HSE06 + spin-orbit coupling gives Al0.75Ga0.25N/Al0.9375Ga0.0625N on Al0.9375Ga0.0625N(0001) (remark: this method failed a lab check: barrier for holes) a band offset VBM(Al0.75Ga0.25N) − VBM(Al0.9375Ga0.0625N) of 0.110 eV.
r²SCAN+rVV10 gives a Chevrel-phase Mo3Te4(01-12)/hexagonal Ti5Si3(10-10) stack a work of interfacial separation of 2.20 J/m^2, a shortest interatomic distance across the interface of 2.53 Å and a work function difference (Mo3Te4 minus Ti5Si3) of 1.66 eV.
r²SCAN with hybrid band edges predicts that La0.6Hf0.4O1.7/Si3Ge (remark: a learned potential made the glass; this method failed its lab check) has a band offset CBM(La0.6Hf0.4O1.7) − CBM(Si3Ge) of 2.049 eV and a band offset VBM(Si3Ge) − VBM(La0.6Hf0.4O1.7) of 2.704 eV.
r²SCAN+rVV10 predicts that the Rh(111)/KBr(001) interface has an interface spacing of 2.83 Å.
r²SCAN with HSE06 band edges gives PtZn on AlGaN2(0001) (remark: this method failed its lab check) an n-type Schottky barrier of 1.92 eV and a p-type Schottky barrier of 2.27 eV.
r2SCAN gives a film of HfNi2Ga on diamond(110) an interface energy per unit area of 3.53 J/m^2.
r²SCAN+rVV10 with HSE06 band edges gives a hexagonal Cr2AlC(0001)/rhombohedral ZnCO3(10-14) Schottky contact (remark: this method failed a lab check: a barrier's change between two metals on one substrate) an n-type Schottky barrier of 2.54 eV and a p-type Schottky barrier of 3.30 eV.
r²SCAN+rVV10 with HSE06 band edges predicts that tetragonal AlInAs2(112) [zincblende (110)] with a cubic RuSi(110) overlayer has a band offset VBM(RuSi) − VBM(AlInAs2) of 0.83 eV and a band offset CBM(RuSi) − CBM(AlInAs2) of 0.12 eV.
a dielectric-dependent hybrid + spin-orbit coupling predicts that La0.5Bi0.5LuO3/BaSnO3 on LaScO3(001) (remark: this method failed a lab check: barrier for electrons) has a band offset CBM(BaSnO3) − CBM(La0.5Bi0.5LuO3) of -2.271 eV.
r²SCAN+rVV10 gives Fdd2 Ag2O3(010) on F-43m AlP(100) a work of interfacial separation of 7.49 J/m^2, a shortest interatomic distance across the interface of 1.55 Å and an interface dipole Δ of -0.47 eV.
r²SCAN with HSE06 band edges predicts that Pt2Ga3 on AlGaN2(10-10) (remark: this method failed its lab check) has an n-type Schottky barrier of 2.08 eV and a p-type Schottky barrier of 2.10 eV.
r²SCAN+rVV10 predicts that a hexagonal YCu5(10-10)/orthorhombic YGe3(010) stack has a shortest interatomic distance across the interface of 2.36 Å and a work function difference (YCu5 minus YGe3) of -1.54 eV.
HSE06 predicts that (110)-oriented WSi2 contact on (111)-oriented silicon, with aluminum substituted for silicon at the interface (1.95×10¹⁴ atoms/cm²) (remark: an idealized interface; the same calculation in r2SCAN failed its lab check) has a change in n-type Schottky barrier height (doped − undoped) of 0.25 eV.
r²SCAN+rVV10 predicts that the CuAu(101)/Li2O(111) interface has an interface spacing of 2.52 Å.
r²SCAN+rVV10 predicts that a rhombohedral LaCuO3(01-12)/α-Mg3Sb2(0001) stack (remark: this method failed a lab check: work of separation) has a work of interfacial separation of 4.33 J/m^2.
r²SCAN+rVV10 gives P63/mmc TaS2(0001) on Fm-3m TaN(100) a work of interfacial separation of 1.79 J/m^2, a shortest interatomic distance across the interface of 2.56 Å and a work function difference (TaS2 minus TaN) of 3.02 eV.